formula; space group; functional; occupation n_5p per In atom; In 5p-band center vs. E_F (occupied states) [eV]
hexagonal In3TiZr5; No. 193; r²SCAN; 2.5; -2.13